DFT results

Compound; System; Theory; Remark; Solution energy (relative to the free gas, negative if bound) [eV]
regular-density glassy SiO2 (structure created by bond switching); one NH3 molecule, site of lowest insertion energy in one supercell, nearest atom of the unperturbed glass 2.28 Å from its center, tightest contact N–Si 2.01 Å; r²SCAN on r²SCAN+rVV10 geometries; "not checked against measurements; the glass is a bond-switching model"; -0.43